r2SCAN+rVV10 gives the reaction GeH4(g) → GeH3* + H* (dissociative adsorption; GeH3 goes to the C atom and H to the Si atom) at an atom of a step's edge and the lower terrace's nearest (bare C and bare Si) on otherwise H-passivated 4H-SiC(0001) surface with bilayer-high steps (periodic surface cell, 2.62 nm²) a d(Ge–C) at the TS (bond formed) of 3.30 angstrom, a d(H–Si) at the TS (bond formed) of 2.24 angstrom, a transition-state interatomic distance of the Ge–H bond broken in the reaction of 1.59 angstrom and a lower bound on the magnitude of the imaginary frequency at the transition state of 108 1/cm.